DFT results

We ran DD-RSH-CAM on an interstitial arsenic atom in trigonal YOF (remark: a lower state may be missing; the guest may have taken a host atom's site; a further charge may be stable; this method missed its lab check) and found that its max. stable charge state q is 5 e and its lower limit of the stable charge states is -3 e.
We ran DD-RSH-CAM on Ti on C's site in C (Fd-3m) (remark: this method missed its lab check) and found that its max. stable charge state q is 1 e and its lower limit of the stable charge states is -1 e.
We ran DD-RSH-CAM on an interstitial boron atom in tetragonal ZrO<sub>2</sub> (remark: a lower state may be missing; this method missed its lab check) and found that its max. stable charge state q is 3 e and its lower limit of the stable charge states is -1 e.
When arsenic incorporated on the oxygen sublattice in corundum-type Ga<sub>2</sub>O<sub>3</sub> is calculated with DD-RSH-CAM (remark: the carriers may be the host's own; a charge may not be stable; this method missed its lab check), the max. stable charge state q is 7 e.
When silver incorporated on the silicon sublattice in quartz (SiO<sub>2</sub>) (P3<sub>2</sub>21) is calculated with r²SCAN with HSE06 band edges, the max. stable charge state q is 2 e and the lower limit of the stable charge states is -3 e.
We ran HSE06 on interstitial Cl in WO3 (P21/c) (remark: a lower state may be missing; a further charge may be stable; this method missed its lab check) and found that its max. stable charge state q is 3 e and its lower limit of the stable charge states is -1 e.
When an interstitial titanium atom in 3R-MoS<sub>2</sub> is calculated with HSE06 (remark: a lower state may be missing; this method missed its lab check), the max. stable charge state q is 2 e and the lower limit of the stable charge states is 0.00 e.
When indium incorporated on the aluminum sublattice in MgAl<sub>2</sub>O<sub>4</sub> spinel (Fd-3m) is calculated with r²SCAN with HSE06 band edges, the max. stable charge state q is 0.00 e and the lower limit of the stable charge states is -2 e.